Co2Mn3Ni4Pt3 in P4mm, No. 99 | PET-OMat-S (machine-learned potential) | polycrystalline shear modulus in the Voigt-Reuss-Hill approximation: 87.56 GPa | E_VRH: 217.9 GPa | c11: 235.2 GPa | c12: 117.9 GPa | c13: 103.9 GPa | c33: 175.6 GPa
LaO2SbY in I4mm, No. 107 | MACE-MPA-0 (machine-learned potential) | polycrystalline shear modulus in the Voigt-Reuss-Hill approximation: 22.42 GPa | E_VRH: 61.14 GPa | c11: 129.0 GPa | c12: 82.68 GPa | c13: 42.83 GPa | c33: 98.04 GPa
Ge2PTi3Zr3 in P-62m, No. 189 | PET-OMAD-S (machine-learned potential) | polycrystalline shear modulus in the Voigt-Reuss-Hill approximation: 71.93 GPa | E_VRH: 181.2 GPa | c11: 215.9 GPa | c12: 79.31 GPa | c13: 89.23 GPa | c33: 183.0 GPa
Br6GeSbTl in P312, No. 149 | PET-OMat-S (machine-learned potential) | polycrystalline shear modulus in the Voigt-Reuss-Hill approximation: 4.82 GPa | E_VRH: 12.85 GPa | c11: 23.68 GPa | c12: 13.33 GPa | c13: 8.90 GPa | c33: 13.15 GPa
HfRhAl in Pnma | PET-OMAD-S (machine-learned potential) | polycrystalline shear modulus in the Voigt-Reuss-Hill approximation: 45.58 GPa | E_VRH: 124.2 GPa | polycrystalline Poisson's ratio ν (Hill average): 0.362 | longitudinal wave velocity of the polycrystalline aggregate: 4.526 km s⁻¹ | polycrystalline shear wave velocity: 2.103 km s⁻¹ | Debye temperature from elastic constants: 276.6 K
Fe3Ni4 in Immm, No. 71 | PET-OMat-S (machine-learned potential) | polycrystalline shear modulus in the Voigt-Reuss-Hill approximation: 82.34 GPa | E_VRH: 213.9 GPa | polycrystalline Poisson's ratio ν (Hill average): 0.299 | longitudinal wave velocity of the polycrystalline aggregate: 5.795 km s⁻¹ | polycrystalline shear wave velocity: 3.102 km s⁻¹ | Debye temperature from elastic constants: 461.7 K
FeCo6Pd2 in C2/m | EAM (force field) | polycrystalline shear modulus in the Voigt-Reuss-Hill approximation: 54.63 GPa | E_VRH: 148.0 GPa | polycrystalline Poisson's ratio ν (Hill average): 0.354 | longitudinal wave velocity of the polycrystalline aggregate: 5.071 km s⁻¹ | polycrystalline shear wave velocity: 2.408 km s⁻¹ | Debye temperature from elastic constants: 350.5 K
ordered Nb0.6Ta0.4N in Cm, No. 8 | MACE-MPA-0 (machine-learned potential) | polycrystalline shear modulus in the Voigt-Reuss-Hill approximation: 173.1 GPa | E_VRH: 454.6 GPa | frequency of the highest optical mode at Γ in the computed cell: 563.0 1/cm | polycrystalline Poisson's ratio ν (Hill average): 0.313 | longitudinal wave velocity of the polycrystalline aggregate: 7.675 km s⁻¹ | polycrystalline shear wave velocity: 4.002 km s⁻¹
BrClH4Hg2N2 in Pmm2, No. 25 | rev-vdW-DF2 | polycrystalline shear modulus in the Voigt-Reuss-Hill approximation: 9.64 GPa | E_VRH: 26.36 GPa | frequency of the highest optical mode at Γ in the computed cell: 3246 1/cm | energy relative to the composition-weighted average of H2HgNCl and H2HgNBr in their Pmma forms: 3.144 meV per atom | polycrystalline Poisson's ratio ν (Hill average): 0.367 | longitudinal wave velocity of the polycrystalline aggregate: 2.837 km s⁻¹
Cu2GeHgSSe3 in Cm, No. 8 | PET-MAD-S 1.6 (machine-learned potential) | polycrystalline shear modulus in the Voigt-Reuss-Hill approximation: 23.89 GPa | E_VRH: 63.32 GPa | polycrystalline Poisson's ratio ν (Hill average): 0.325 | longitudinal wave velocity of the polycrystalline aggregate: 3.854 km s⁻¹ | polycrystalline shear wave velocity: 1.962 km s⁻¹ | Debye temperature from elastic constants: 232.3 K
Pb6STe2Se3 in C2/m | MACE-MPA-0 (machine-learned potential) | polycrystalline shear modulus in the Voigt-Reuss-Hill approximation: 21.51 GPa | E_VRH: 55.13 GPa | frequency of the highest optical mode at Γ in the computed cell: 196.9 1/cm | energy relative to the composition-weighted average of Pb6STe5 and Pb6SSe5 in their C2/m forms: 4.725 meV per atom | polycrystalline Poisson's ratio ν (Hill average): 0.282 | longitudinal wave velocity of the polycrystalline aggregate: 3.015 km s⁻¹
ScNbO4 (scandium niobate) in C2/m, No. 12 | MACE-MPA-0 (machine-learned potential) | polycrystalline shear modulus in the Voigt-Reuss-Hill approximation: 49.51 GPa | E_VRH: 132.7 GPa | polycrystalline Poisson's ratio ν (Hill average): 0.340 | longitudinal wave velocity of the polycrystalline aggregate: 7.214 km s⁻¹ | polycrystalline shear wave velocity: 3.552 km s⁻¹ | Debye temperature from elastic constants: 489.9 K
Co2PtW in Cmcm, No. 63 | MACE-MPA-0 (machine-learned potential) | polycrystalline shear modulus in the Voigt-Reuss-Hill approximation: 141.7 GPa | E_VRH: 365.1 GPa | frequency of the highest optical mode at Γ in the computed cell: 248.8 1/cm | energy relative to the composition-weighted average of WCo3 and WPt3 in their P63/mmc forms: -42.13 meV per atom | polycrystalline Poisson's ratio ν (Hill average): 0.289 | longitudinal wave velocity of the polycrystalline aggregate: 5.484 km s⁻¹
MgGaAlSeS2Te in P1 | PET-OMat-S (machine-learned potential) | polycrystalline shear modulus in the Voigt-Reuss-Hill approximation: 19.52 GPa | E_VRH: 49.30 GPa | frequency of the highest optical mode at Γ in the computed cell: 413.7 1/cm | energy relative to the composition-weighted average of MgGaAlSe3Te and MgGaAlS3Te in their P1 forms: 1.541 meV per atom | polycrystalline Poisson's ratio ν (Hill average): 0.263 | longitudinal wave velocity of the polycrystalline aggregate: 4.133 km s⁻¹
Fe3Ni3Pd2Pt2 in P4mm, No. 99 | EAM (force field) (remark: doubtful: it relaxed to a cell whose proportions differ from the given one's by over 8%) | polycrystalline shear modulus in the Voigt-Reuss-Hill approximation: 49.39 GPa | E_VRH: 135.6 GPa | c11: 243.3 GPa | c12: 134.8 GPa | c13: 169.0 GPa | c33: 182.3 GPa
CdHRb2Sb in P21/m, No. 11 | PBEsol | polycrystalline shear modulus in the Voigt-Reuss-Hill approximation: 8.46 GPa | E_VRH: 21.29 GPa | polycrystalline Poisson's ratio ν (Hill average): 0.258 | longitudinal wave velocity of the polycrystalline aggregate: 2.537 km s⁻¹ | polycrystalline shear wave velocity: 1.448 km s⁻¹
RbAgCl3 in C2/c | SevenNet-l3i5 (machine-learned potential) (remark: doubtful: it relaxed to a cell whose proportions differ from the given one's by over 8%) | polycrystalline shear modulus in the Voigt-Reuss-Hill approximation: 7.01 GPa | E_VRH: 17.50 GPa | frequency of the highest optical mode at Γ in the computed cell: 286.6 1/cm | polycrystalline Poisson's ratio ν (Hill average): 0.249 | longitudinal wave velocity of the polycrystalline aggregate: 2.697 km s⁻¹ | polycrystalline shear wave velocity: 1.559 km s⁻¹
In4Al3GaN2As6 in Cm | PET-OMat-S (machine-learned potential) | polycrystalline shear modulus in the Voigt-Reuss-Hill approximation: 35.61 GPa | E_VRH: 90.58 GPa | frequency of the highest optical mode at Γ in the computed cell: 621.5 1/cm | energy relative to the composition-weighted average of In2Al2NAs3 and In2Ga2NAs3 in their Pmm2 forms: 0.470 meV per atom | polycrystalline Poisson's ratio ν (Hill average): 0.272 | longitudinal wave velocity of the polycrystalline aggregate: 4.754 km s⁻¹
AgGa2AsSe2 in F222 | PET-OMat-S (machine-learned potential) | polycrystalline shear modulus in the Voigt-Reuss-Hill approximation: 22.82 GPa | E_VRH: 59.77 GPa | polycrystalline Poisson's ratio ν (Hill average): 0.310 | longitudinal wave velocity of the polycrystalline aggregate: 3.964 km s⁻¹ | polycrystalline shear wave velocity: 2.082 km s⁻¹ | Debye temperature from elastic constants: 236.3 K
Lu2Ge2O7 (lutetium pyrogermanate) in C2/m, No. 12 | r2SCAN | polycrystalline shear modulus in the Voigt-Reuss-Hill approximation: 53.00 GPa | E_VRH: 140.8 GPa | polycrystalline Poisson's ratio ν (Hill average): 0.328 | longitudinal wave velocity of the polycrystalline aggregate: 5.561 km s⁻¹ | polycrystalline shear wave velocity: 2.811 km s⁻¹ | Debye temperature from elastic constants: 392.4 K
Co2NiAg in I4/mmm | PET-OMat-S (machine-learned potential) | polycrystalline shear modulus in the Voigt-Reuss-Hill approximation: 51.18 GPa | E_VRH: 138.7 GPa | c11: 195.9 GPa | c12: 164.7 GPa | c13: 127.0 GPa | c33: 209.6 GPa
Bi3Cs3S3SeTe2 in Cm, No. 8 | PBEsol | polycrystalline shear modulus in the Voigt-Reuss-Hill approximation: 17.83 GPa | E_VRH: 45.45 GPa | frequency of the highest optical mode at Γ in the computed cell: 209.2 1/cm | energy relative to the composition-weighted average of CsBiSTe and CsBiSSe in their R3m forms: 6.327 meV per atom | polycrystalline Poisson's ratio ν (Hill average): 0.274 | longitudinal wave velocity of the polycrystalline aggregate: 3.081 km s⁻¹
ordered Cd0.75Hg0.25Se0.5S0.5 in Amm2, No. 38 | PET-OMat-S (machine-learned potential) | polycrystalline shear modulus in the Voigt-Reuss-Hill approximation: 15.90 GPa | E_VRH: 42.92 GPa | frequency of the highest optical mode at Γ in the computed cell: 249.3 1/cm | energy relative to the composition-weighted average of Cd3HgS4 and Cd3HgSe4 in their Amm2 forms: 5.393 meV per atom | polycrystalline Poisson's ratio ν (Hill average): 0.350 | longitudinal wave velocity of the polycrystalline aggregate: 3.507 km s⁻¹
ordered ScRu2Ga0.5Al0.25In0.25 in I4/mmm, No. 139 | PET-MAD-S 1.6 (machine-learned potential) | polycrystalline shear modulus in the Voigt-Reuss-Hill approximation: 65.23 GPa | E_VRH: 172.1 GPa | frequency of the highest optical mode at Γ in the computed cell: 293.4 1/cm | energy relative to the composition-weighted average of Sc2Ru4GaAl and Sc2Ru4GaIn in their P4/mmm forms: 1.052 meV per atom | polycrystalline Poisson's ratio ν (Hill average): 0.319 | longitudinal wave velocity of the polycrystalline aggregate: 5.318 km s⁻¹